ordered Hf$_{0.5}$Ti$_{0.5}$O$_{2}$ (P2$_{1}$/c, #14) by r2SCAN+U → average volume per atom 10.8 Å³ per atom
Bi$_{2}$Sb$_{2}$Se$_{3}$ (R$\bar{3}$m, #166) by r2SCAN+D4 → average volume per atom 30.8 Å³ per atom
TiCuS$_{2}$ (P3m1, #156) by DFT-r2SCAN → average volume per atom 16.8 Å³ per atom
Cr4Co4Ga3 (I4/mmm) by DFT-r2SCAN → average volume per atom 12.0 Å³ per atom
Nb$_{2}$ScN$_{3}$ (P$\bar{1}$, #2), no spin by DFT-r2SCAN → average volume per atom 11.7 Å³ per atom
Mn4Co4C (I4/mmm) by DFT-r2SCAN → average volume per atom 11.3 Å³ per atom
ScMg$_{2}$N$_{2}$H (R3m, #160) by DFT-r2SCAN → average volume per atom 11.6 Å³ per atom
LiV3O4 (P4122) by r2SCAN+U → average volume per atom 9.4 Å³ per atom
Be$_{4}$ScC$_{2}$N (R$\bar{3}$m, #166) by DFT-r2SCAN → average volume per atom 8.2 Å³ per atom
VRhOF$_{4}$ (Cc, #9) by r2SCAN+U → average volume per atom 11.6 Å³ per atom
Cs2Au3 (Immm) by DFT-r2SCAN → average volume per atom 31.7 Å³ per atom
ordered Sn$_{0.75}$Ge$_{0.25}$Te (Pm, #6) by r2SCAN+rVV10 → average volume per atom 31.2 Å³ per atom
ScNiIr5SnB (Imm2) by DFT-r2SCAN → average volume per atom 14.1 Å³ per atom
AlRu$_{3}$Fe$_{2}$ (Cmmm, #65) by DFT-r2SCAN → average volume per atom 13.1 Å³ per atom
VCu$_{3}$O$_{3}$ (P$\bar{3}$, #147) by r2SCAN+U → average volume per atom 11.2 Å³ per atom
RuCo$_{4}$La (Cmmm, #65) by DFT-PBEsol → average volume per atom 14.4 Å³ per atom
Al$_{14}$CuFe$_{7}$ (P4/mmm, #123) by DFT-r2SCAN → average volume per atom 12.6 Å³ per atom
La2PtGe2 (I41md) by DFT-PBEsol → average volume per atom 23.9 Å³ per atom
TaMn2C2 (R-3m) by DFT-r2SCAN → average volume per atom 10.8 Å³ per atom
AlAg$_{5}$S$_{4}$ (P2$_{1}$, #4) by r2SCAN+rVV10 → average volume per atom 19.7 Å³ per atom
CaPd2O2(SeO4) (P-1) by DFT-r2SCAN → average volume per atom 13.9 Å³ per atom
Ga$_{4}$PdCr$_{6}$ (P4/mmm, #123) by DFT-r2SCAN → average volume per atom 13.8 Å³ per atom
NiIn4C2 (P-3) by DFT-r2SCAN → average volume per atom 19.3 Å³ per atom
FeCaLiN$_{2}$ (P2$_{1}$/c, #14) by DFT-r2SCAN → average volume per atom 11.5 Å³ per atom